We ran r²SCAN on cubic MnMoNbTa (No. 216) and found that its bare conduction-electron plasma energy E_p is 5.68 eV, its lowest volume plasmon energy E_p is 11.04 eV, its solar absorptivity of the opaque material is 39 %, its visible light transmission (VLT) through a 10 nm film is 14 % and its average interband ε₂ between 800 and 2500 nm is 39.